DFT results

| compound | space group | method | remark | ω_max(Γ) [cm^-1] |
|---|---|---|---|---|
| Hf2ZrS5Se | P3m1 | PET-OMAD-S+D3(BJ) (machine-learned potential) | without LO-TO splitting | 353 |